DFT results

Calculations on RbCoUN₃ (P2₁/m) with DFT-r2SCAN yield a m_e* of 11.00 m0.